an isolated pair of neutral P and Sb atoms, lowest electronic state found, head-on collision, by centre-of-mass energy
functional: scalar-relativistic Hartree-Fock
remark: not checked against measurements
r$_{min}$ at 1000 eV: 0.567 Å

low-density amorphous InGaZnO$_{4}$ (5.53 g/cm³), O atom (neighbours In at 2.11 Å (which has 5 O), In at 2.23 Å (6 O), In at 2.25 Å (6 O), In at 2.33 Å (4 O); 3.52 Å from the defect) at an O vacancy (charge +1; the missing O was bonded to 3 In; nearest metals In at 2.1 Å, In at 2.3 Å, In at 2.4 Å, Ga at 3.6 Å and Zn at 3.7 Å)
functional: LAK on r2SCAN geometries
remark: a learned potential made the glass; this form is never the stable one in HSE06
N$_{s}$↑ − N$_{s}$↓ in the atom's PAW sphere: 0.007 electrons
on-site p spin magnetisation within the PAW radius: 0.042 electrons

amorphous In-Ga-Zn oxide (In:Ga:Zn = 10:1:1), In atom (bonded to 6 O at 2.03 to 2.64 Å), defect-free, quenched sample 3
functional: r2SCAN
remark: such values missed their lab check, which had only other elements; a learned potential made the glass
quadrupole coupling constant C_Q of ¹¹⁵In: -273 MHz
asymmetry parameter η of the electric field gradient tensor: 0.72

loss of one Cl atom from adsorbed SiHCl to the surface, forming SiH* and Cl*, on Si-terminated Mo$_{5}$Si$_{3}$(110)
functional: harmonic transition-state theory on optB88-vdW//rev-vdW-DF2
remark: the same calculation in rev-vdW-DF2 missed its lab check on barriers
log10 k$_{fwd}$ (s⁻¹) at 200 °C: 4.0
log10 k$_{fwd}$ (s⁻¹) at 300 °C: 5.5
log10 k$_{fwd}$ (s⁻¹) at 400 °C: 6.6
common logarithm of the rate constant of the back reaction in s⁻¹ per site, at 300 °C and unit coverages: 3.0

a-TiSi$_{2}$O$_{6}$, one H2 molecule, saddle-point configuration at one model cell's migration bottleneck, inside a ring containing 3 Ti, 4 Si and 7 O, centre 2.05 Å from the nearest atom of the guest-free glass, minimum guest–host distance 2.15 Å (H–O)
functional: r2SCAN+rVV10
remark: a learned potential made the glass
guest harm. vib. freq. (highest, glass fixed): 4420 cm^-1
2nd highest guest harmonic frequency in the frozen-host approximation: 710 cm^-1
harmonic vibrational frequency of the guest's 3rd highest mode with the glass atoms frozen: 480 cm^-1
rigid-host harmonic frequency ω of guest mode 4 (in descending order of frequency): 350 cm^-1
rigid-host harmonic frequency ω of guest mode 5 (in descending order of frequency): 250 cm^-1

(0001)-oriented α-Al$_{2}$O$_{3}$ with its surface hydroxylated to 15.3 bridging OH per nm², C atom (in C3H8HfN; bonded to 3 H and N) of the adsorbed product of the step O-H* + (O)2Hf(NEtMe)2* → (O)3Hf(NEtMe)* + HNEtMe (earlier: Hf(NEtMe)4 binds at O-H and loses NEtMe as HNEtMe, then the grafted group loses NEtMe as HNEtMe to another O-H), surface coverage 0.73 nm⁻²
functional: HSE06 ΔSCF on r2SCAN+rVV10 geometries
remark: its lab check passed, but had no case like this; the product may have lower forms
C 1s core ionization energy (relative to the vacuum level of the surface with no adsorbate, calibrated using one experimental peak): 289.84 eV

Si(100)-(2×1) with two Cl atoms per dimer, one at each end, surface Si atom (bonded to Cl and 2 Si, and to O of the adsorbate; 1.9 Å below the adsorbate-free surface's top heavy atom) beside reacted SO2 (inserted into a surface Si-Si bond), surface coverage 0.85 nm⁻²
functional: r2SCAN ΔSCF on r2SCAN+rVV10 geometries
remark: its lab check passed, but had no case like this; other products may be lower
Si 2p3/2 core ionization energy (relative to the vacuum level of the surface with no adsorbate, calibrated using one experimental peak): 106.58 eV
Si 2p3/2 binding energy shift relative to the substrate peak: 1.65 eV
Si 2p3/2 core-level shift excluding final-state screening, relative to the same line of the substrate: 1.12 eV
final-state contribution to the Si 2p3/2 core-level shift relative to the substrate peak: 0.53 eV

polar Pca2₁ phase of Hf$_{0.5}$Zr$_{0.5}$O$_{2}$ with 6.25 cat.% Mg and compensating vacancies on 3.12% of O sites, (111) thin film under +2% epitaxial strain, equal biaxial, one Hf$_{15}$Zr$_{15}$Mg$_{2}$O$_{62}$ SQS supercell, single-domain, Cartesian 1 along the longest lattice vector of the polar cell, 3 along +P with fluorite as the zero of polarization
functional: r2SCAN+rVV10
remark: not checked against measurements
piezoelectric charge constant d$_{33}$,f of a clamped film, perpendicular to the film plane: 3.91 pm/V

cubic AlRu (space group #221), Ni replacing Al (Ni$_\text{Al}$)
functional: PBEsol
remark: not checked against measurements
ΔE$_{f}$ relative to the most stable Ni site (Ru-rich limit set by E$_{f}$ = 0 for a native defect): 0.00 eV
ΔE$_{f}$ relative to the most stable Ni site (Al-rich limit set by E$_{f}$ = 0 for a native defect): 2.25 eV
relative formation energy of Ni (most stable site = 0) at chemical potentials midway between the two limits: 1.11 eV

amorphous In-Ga-Zn oxide (In:Ga:Zn = 1:4:1), O atom (bonded to 1 In, 2 Ga and 1 Zn; 3.00 Å from the defect) at an O vacancy (charge 0; the missing O was bonded to 1 In and 2 Ga; nearest metals Ga at 1.6 Å, Ga at 1.7 Å, In at 2.0 Å, Ga at 3.0 Å and Ga at 3.3 Å)
functional: LAK on r2SCAN geometries
remark: such values missed their lab check; a learned potential made the glass
¹⁷O quadrupolar coupling constant C_Q: -3.12 MHz

HCl on Mo(321) with 9.0 preadsorbed Cl atoms per nm², slab area 1.11 × 10⁻¹⁴ cm² per cell
functional: RPBE//rev-vdW-DF2
remark: the same calculation in rev-vdW-DF2 missed its lab check on clean surfaces; an adsorbed state may be short-lived; it binds differently on the clean surface
ΔΔE_ads vs. clean surface (positive = weaker binding): 0.03 eV

gas-phase reaction GaH2(NEtMe) → GaH(NEtMe) + H
functional: a collision-limit estimate on PBE0-D3(BJ)
remark: not checked against measurements
upper-bound log10 k(p→∞) at 200 °C, with k in s⁻¹: -19.8
upper-bound log10 k(p→∞) at 300 °C, with k in s⁻¹: -13.4
upper-bound log10 k(p→∞) at 400 °C, with k in s⁻¹: -9.0

half-Heusler MgNiSb (space group #216)
functional: RPBE
remark: not checked against measurements
spin-summed Fermi surface area: 28.3 Å⁻²
⟨v$_{F}$⟩: 6.87 ×10⁵ m/s
Fermi-level DOS per atom: 0.519 states/(eV atom)

the aqueous conversion of [Zr(O2)(H2O)6]²⁺ (distorted dodecahedral, singlet, ligand bound by 2 O) to [Zr(HO2)(OH)(H2O)5]²⁺ (dodecahedral, singlet, ligand bound by 1 O and 1 OH, protonated at coordinated O), balanced by liquid water; ligand, in any protonation state: peroxide
functional: LC-ωPBE-D3(BJ)/SMD//B3LYP-D4 with no outer waters
remark: not checked against measurements
Gibbs energy change under standard-state conditions at 25 °C: 8.0 kJ mol⁻¹

SiO2 on the polar faces of 4H-SiC (model 2), C dangling bond (backed by three Si) (charge 0; spin moment 1 μB; 1.0 Å into the 4H-SiC from the interface at the C face (000-1) of 4H-SiC; nearest its centre are C at 0.0 Å, Si at 1.8 Å and Si at 1.8 Å) in a stack
functional: PBEsol on HSE06 geometries
remark: atoms' shifts narrowly missed their lab check; one small model of the interface
initial-state contribution to the defect-induced O 1s binding-energy shift of an atom 3.5 Å from the defect's center: -0.05 eV

SiH$_{4}$ on Ru(0001) with 6.9 preadsorbed Cl atoms per nm², slab area 1.02 × 10⁻¹⁴ cm² per cell
functional: RPBE//rev-vdW-DF2
remark: the same calculation in rev-vdW-DF2 missed its lab check on clean surfaces; it may split as it lands
chemisorption or physisorption energy (negative if bound): -0.15 eV

non-crystalline In-Zn oxide of metal composition In:Zn = 1:5, Zn atom (bonded to 4 O; 3.61 Å from the defect) at an O vacancy (charge +2; the missing O was bonded to 4 Zn; nearest metals Zn at 1.7 Å, Zn at 2.1 Å, Zn at 2.9 Å, Zn at 2.9 Å and Zn at 3.0 Å)
functional: r2SCAN
remark: such values missed their lab check; a learned potential made the glass; the sign means little, as η is near 1
⁶⁷Zn NQCC (C_Q): 24.1 MHz
asymmetry parameter η of the electric field gradient tensor: 0.91

In-Ga-Zn oxide (amorphous, 4:1:1 metal atomic ratio), O atom (bonded to 3 In; 2.50 Å from the defect) at interstitial H (charge -1; as a hydroxyl; nearest metals In at 2.5 Å, Zn at 2.6 Å, In at 2.7 Å, In at 2.7 Å and In at 3.0 Å)
functional: LAK on r2SCAN geometries
remark: such values missed their lab check; a learned potential made the glass; it may ionize in a larger cell; metals trap two of the electrons, and in HSE06 such forms are almost never as stable as charge +1
¹⁷O quadrupolar coupling constant C_Q: 3.46 MHz

O-O dimer formed by self-trapped holes (peroxide, defect charge +2) in an amorphous oxide with cation ratio In:Ga:Zn = 1:1:4
functional: HISS
remark: a learned potential made the glass; not checked against measurements, and a related check on crystals missed
std. dev. of the (+2/0) CTL over VBM sites: 0.29 eV
standard deviation of the (+2/0) charge transition level above the VBM, across sites at the top of the valence band: 0.27 eV

gas-phase dissociation CH2tBu → CH3C(CH)(CH3)2 + H, parent molecule: neopentyl radical
functional: CCSD(T)//ωB97X-D3(BJ)
remark: not checked against measurements; a ground state's spin is unsure
0 K bond dissociation energy: 4.60 eV

amorphous SiO$_{2}$ surface bearing 4.1 OH groups per nm², reaction O-[C4H12NSi]* + Hf(OtBu)4 → O-Hf(OtBu)3* + [C4H12NSi]OtBu (Hf(OtBu)4 = tetrakis(tert-butoxo)hafnium) at a full inhibitor layer of bis(dimethylamino)dimethylsilane (bound by SiMe2(NMe2)2 + H* → SiC4H12N* + C2H7N; 2.1 per nm²), less one molecule per cell,, 1.45 nm² of surface per supercell
functional: HSE06-D3(BJ)//r2SCAN+rVV10
remark: not checked against measurements; one patch of a glass that a learned potential made; the reference layer relaxed to a lower form; the slab has a lower form
ΔE$_{r}$ for forming the adsorbed products from the non-interacting reactants: -0.04 eV
ΔE, separated reactants → separated products: 0.18 eV

gas-phase reaction SiCl3(CH2CH2CH3) + cyclo[OSiH2OSiH2OSiH2] → SiCl2(CH2CH2CH3)(OSiH2OSiH2OSiH2Cl), second reactant: a molecular model of a siloxane ring of three Si; surface modeled: silica
functional: ωB97M-V//ωB97X-D3(BJ)
remark: not checked against measurements
enthalpy change from reactants to products at 298 K: -45.3 kJ mol⁻¹
ΔG$_{r}$ at 1 bar and 100 °C: 13.6 kJ mol⁻¹
ΔG$_{r}$ at 1 bar and 200 °C: 31.1 kJ mol⁻¹
ΔG$_{r}$ at 1 bar and 300 °C: 48.6 kJ mol⁻¹
ΔG$_{r}$ at 1 bar and 400 °C: 66.2 kJ mol⁻¹

tetragonal BaO$_{3}$Ti, Mg replacing Ti (Mg$_\text{Ti}$), dopant-favourable growth limit, (Δμ_Mg, Δμ_Ti) = (-4.85, -8.88) eV with respect to the elements
functional: r2SCAN with HSE06 band edges + a polaron self-interaction correction
remark: the perfect host is probably unstable at 0 K; not checked against measurements
defect formation energy of the -1 charge state for E$_{F}$ at the valence band edge: 2.63 eV

SiCl$_{3}$F on Si-terminated RhSi(011) (MnP prototype, axes b < a < c)
functional: r2SCAN+rVV10//rev-vdW-DF2
remark: the same calculation in rev-vdW-DF2 missed its lab check on binding energies
G$_{ads}$ (harmonic), 10 Pa, 200 °C: 0.72 eV
G$_{ads}$ (harmonic), 10 Pa, 300 °C: 0.96 eV
G$_{ads}$ (harmonic), 10 Pa, 400 °C: 1.19 eV